Computed values

Compound  System  Functional  Remark  Longitudinal acoustic velocity along c (open circuit) [km/s]
calcium-doped wurtzite Zn0.67Mg0.33O (16.7% of cation sites)  stress-free, Zn24Mg16Ca8O48 SQS supercell, one configuration  DFT (LDA)  not checked against measurements  6.44
wurtzite AlN with Mg on 25% of the cation sites and Zr on 25% of the cation sites, with the dopants confined to every second basal plane  stress-free, Al24Mg12Zr12N48 cell  r2SCAN+rVV10  -  7.83
wurtzite GaN with 2.08% of the anions replaced by P  Ga48PN47 periodic cell, no epitaxial constraint, relaxed lattice  DFT-HSE06  not checked against measurements  8.12
wurtzite ZnO with gallium substituted on 12.5% of cation sites and a compensating cation-vacancy concentration of 6.25% of cation sites  stress-free, Zn39Ga6O48 SQS supercell, one configuration  DFT (LDA)  not checked against measurements  6.03
wurtzite Zn0.67Mg0.33O with lanthanum substituted on 4.17% of cation sites and a compensating cation-vacancy concentration of 2.08% of cation sites  stress-free, Zn29Mg16La2O48 SQS supercell, one configuration  DFT-r2SCAN  not checked against measurements  6.38
cadmium-doped wurtzite ZnO (8.33% of cation sites)  (0001) epitaxial film, -2% biaxial strain, alloy modeled by one Zn44Cd4O48 SQS  r2SCAN+rVV10  not checked against measurements  6.66
Na-substituted wurtzite Zn0.67Mg0.33O, 8.33% on cation sites, with 4.17% of O sites vacant to compensate  stress-free, Zn28Mg16Na4O46 SQS supercell, one configuration  r2SCAN+rVV10  not checked against measurements  6.38